Calculated properties

1. (100)-oriented YTaAl surface (P4/nmm, #129), 4.1 Å thick film: optB86b-vdW (remark: doubtful: it includes the strain energy of another functional's geometry) surface energy 1.72 J/m²
2. (100)-oriented ZrTaCoSi2 surface (I-4m2, #119), 7.5 Å thick film: PBEsol surface energy 2.07 J/m²
3. (010)-oriented CsHgBrI2 surface (P21/m, #11), 16.8 Å thick film: HSE06 surface energy 0.05 J/m²
4. (010)-oriented Pt2Au2Cu3 surface (P-1, #2), 10.7 Å thick film: r2SCAN+SOC (remark: doubtful: it includes the strain energy of another functional's geometry) surface energy 1.44 J/m²